DFT results

LiCuO2 (space group No. 166)
functional: hybrid DFT (HSE06)
calculated minimum direct band gap: 2.76 eV
D_calc: 5.00 g/cc
energy relative to competing phases: 54 meV per atom

CsPbSb (space group No. 156)
functional: DFT (r2SCAN)
calculated minimum direct band gap: 0.75 eV

2H-WS2
functional: hybrid DFT (HSE06)
calculated minimum direct band gap: 2.24 eV
calculated energy gap including spin-orbit interaction: 1.52 eV
measured: smallest direct gap = 1.98 eV (300 K, A exciton transition energy, exciton binding not added), band gap = 1.35 eV (2H, single crystal, 300 K, indirect, optical absorption)

As2S3 (space group No. 173)
functional: rev-vdW-DF2
calculated minimum direct band gap: 1.53 eV
measured: As2S3 (phase not stated): smallest direct gap = 2.9 eV (single crystal, optical absorption and reflectivity)

Na4MgAlAs3 (space group No. 14)
functional: hybrid DFT (HSE06)
calculated minimum direct band gap: 1.81 eV

TiGeO3 (space group R-3)
functional: r2SCANh
calculated minimum direct band gap: 2.31 eV
calculated energy gap including spin-orbit interaction: 1.89 eV
D_calc: 3.84 g/cc
energy relative to competing phases: 109 meV per atom

Pt7I8Br6 (space group No. 64)
functional: hybrid DFT (HSE06)
calculated minimum direct band gap: 0.52 eV
calculated energy gap including spin-orbit interaction: 0.47 eV

TlTe2O6 (space group C2/m)
functional: hybrid DFT (HSE06)
calculated minimum direct band gap: 2.60 eV